Simulation summary

r2SCAN+rVV10//rev-vdW-DF2 run on conversion of adsorbed NH3 and adsorbed chlorine into adsorbed NH2 and adsorbed HCl on Ru(0001) (remark: not checked against measurements) finished: energy of reaction with all species adsorbed separately = 1.95 eV
optB88-vdW//rev-vdW-DF2 run on reaction AlH(N(CH3)2)2* → Al(N(CH3)2)2* + H* on Al/Ni-terminated NiAl(110) (remark: this method puts whole depositions too far uphill) finished: energy of reaction with all species adsorbed separately = 0.05 eV
optB88-vdW//rev-vdW-DF2 run on dissociation of CH3C(CH2)CH3* into CH3C(CH)CH3* and H* on Si-terminated hexagonal MoSi2(10-11) (remark: not checked against measurements) finished: energy of reaction with all species adsorbed separately = 0.20 eV
RPBE//r2SCAN+rVV10 run on aminated monoclinic HfO2(001), with 3.8 bridging NH2 and 3.8 bridging OH per nm², etch step *Hf + *OH + HF(g) + H2O(g) → *Hf-F + H2O(g) + H2O(g) (HF turning OH into H2O, with H2O as the proton's relay), 1.06 nm² cell (remark: not checked against measurements; other bonds change too; the surface is metastable, as it has a lower form) finished: overall reaction energy, separated reactants to separated products = -0.50 eV, reaction energy before product desorption, relative to the separated reactants = -0.90 eV, total desorption energy of both volatile products = 0.40 eV
HSE06-D3(BJ)//r2SCAN+rVV10 run on amorphous Si3N4, surface groups: 4.3 NH2/nm² + 4.3 NH/nm², reaction [C2H3O2]* + Mo(NtBu)2(NMe2)2 → NMe2* + [C2H3O2]Mo(NtBu)2(NMe2) (Mo(NtBu)2(NMe2)2 = bis(tert-butylimido)bis(dimethylamido)molybdenum) at a full inhibitor layer of acetic acid (bound by AcOH + NH2* → C2H3O2* + NH3; 4.3 per nm²), less one molecule per cell,, 1.16 nm² cell (remark: not checked against measurements; its edge-sharing tetrahedra may be unusually reactive; one patch of a glass that a learned potential made; the slab has a lower form) finished: final-state energy with products adsorbed, relative to reactants at infinite separation = -1.07 eV, overall reaction energy, separated reactants to separated products = -0.25 eV
r2SCAN+rVV10//rev-vdW-DF2 run on reaction PtCl2(CO)2* + Si* → PtCl(CO)2* + SiCl* on Si-terminated PtSi(011) (axes b < a < c) (remark: this method puts whole depositions too far uphill; a pose with a barely broken bond is lower; a bond is so stretched that an adsorbate may be little more than its pieces) finished: energy of reaction with all species adsorbed separately = -1.00 eV
PBE0-D3(BJ) on r2SCAN+rVV10 geometries run on a-HfSiO4, reaction Si-O + H2 → Si-H + H-O of one molecule with one Si-O bond, mean over 3 typical bonds (remark: the same calculation in r2SCAN+rVV10 missed its lab check on reaction energies; a learned potential made the glass; the search is unsure in glasses with a metal; at some sites the attacked bond doesn't fully break) finished: reaction energy ΔE referenced to the isolated molecule and the bare glass, negative if favorable = 1.42 eV
optB88-vdW//r2SCAN+rVV10 run on clean TiN(100) surface, reaction [C2H6N]* + Mo(C6H6)2 → [C2H6N]Mo(C6H6)* + C6H6 at a full inhibitor layer of bis(dimethylamino)dimethylsilane (bound by SiMe2(NMe2)2 → SiC4H12N* + C2H6N*; 1.1 per nm²), less one molecule per cell,, 1.78 nm² cell (remark: not checked against measurements; a structure isn't fully relaxed; its electronic state is in doubt) finished: final-state energy with products adsorbed, relative to reactants at infinite separation = -1.33 eV, overall reaction energy, separated reactants to separated products = -0.72 eV
r2SCAN+rVV10 run on bare W(110), reaction WCl4* → WCl3* + Cl* (further dissociation; following WCl5 → WCl4* + Cl*; the grafted W is bonded to four W of the surface), 1.13 nm² cell (remark: not checked against measurements) finished: best-site reaction energy to the product, among the sites sampled = 0.07 eV
optB88-vdW//rev-vdW-DF2 run on SiHCH3* dissociation to SiCH3* + H* at the (111) surface of copper (remark: not checked against measurements) finished: energy of reaction with all species adsorbed separately = -0.04 eV
RPBE//rev-vdW-DF2 run on surface decomposition of CH2N* to HCN* + H* on the Si termination of tetragonal-phase WSi2(112) (remark: not checked against measurements; the surface itself rearranges) finished: energy of reaction with all species adsorbed separately = 0.27 eV
optB88-vdW//r2SCAN+rVV10 run on dried amorphous SiO2, with strained, exposed Si and 1.4 free OH per nm², reaction [C6H5N]H* + HfCl4 → [C6H5N]HfCl3* + HCl at a full inhibitor layer of aniline (bound by aniline → C6H6N* + H*; 1.4 per nm²), less one molecule per cell,, 1.45 nm² cell (remark: not checked against measurements; one patch of a glass that a learned potential made; the slab has a lower form) finished: final-state energy with products adsorbed, relative to reactants at infinite separation = -0.12 eV, overall reaction energy, separated reactants to separated products = 0.35 eV
r2SCAN+rVV10//rev-vdW-DF2 run on elementary step Al(Me-amd)I2* → AlI2* + Me-amd* on the Al/Ir-terminated IrAl (110) facet, Me-amd: N,N'-dimethylacetamidinate (remark: this method puts whole depositions too far uphill; an adsorbate has partly split) finished: energy of reaction with all species adsorbed separately = 0.20 eV
optB88-vdW//rev-vdW-DF2 run on the reaction CH2CHN(CH2)CH2* → CH2CHNCH2* + CH2* on Si-terminated NiSi2(111) (remark: not checked against measurements) finished: energy of reaction with all species adsorbed separately = 0.54 eV
r2SCAN+rVV10 run on Mo(110) with 0.9 F/nm² on the terrace, etch step *MoO + *F → MoOF(g) (the Mo is an adatom, and takes F from the terrace), 1.12 nm² cell (remark: not checked against measurements; the open-shell product is less sure) finished: E_rxn to the isolated products = 5.15 eV, product desorption energy = 5.45 eV, desorption energy of the gaseous product from its lowest adsorbed form found = 5.59 eV
r2SCAN+rVV10//rev-vdW-DF2 run on reaction SiCl3N(CH3)2* → N(CH3)2* + SiCl3* on Ru/Si-terminated CsCl-type RuSi(110) (remark: not checked against measurements) finished: energy of reaction with all species adsorbed separately = -0.45 eV